PBEsol predicts that Rb<sub>2</sub>CdZn<sub>2</sub>S<sub>4</sub> in C2/m has a compression modulus of 35 GPa.

PET-OMAD-S (machine-learned potential) predicts that K<sub>4</sub>CuAgSbBi in Cm has a compression modulus of 17 GPa.

PET-MAD-S 1.6+D3(BJ) (machine-learned potential) gives At2Br5Cl in Cm a compression modulus of 12 GPa.

PET-MAD-S 1.6 (machine-learned potential) predicts that TaW2Mo4 in I4mm has a compression modulus of 193 GPa.